First-principles data

compound	space group	theory	real part of the dielectric function at 633 nm	imaginary part of the dielectric constant at a wavelength of 633 nm
La2PdPtAu	No. 11	r2SCAN	2.0	15